Simulation summary

* CNH adsorbed on the Co/Si-terminated CoSi2(110) surface: rev-vdW-DF2 shortest bond from adsorbate C to surface Co 1.78 Å, C-N bond length within the adsorbate 1.19 Å, N-H bond length within the adsorbate 1.01 Å
* adsorbed CH3N(CH2)CHCH(O)N(CH3)CH3 on Co(0001): rev-vdW-DF2 shortest bond from adsorbate C to surface Co 2.02 Å, shortest bond from adsorbate N to surface Co 1.98 Å, shortest bond from adsorbate O to surface Co 1.91 Å, longest C-N bond length within the adsorbate 1.52 Å, C-C bond length within the adsorbate 1.53 Å, C-O bond length within the adsorbate 1.37 Å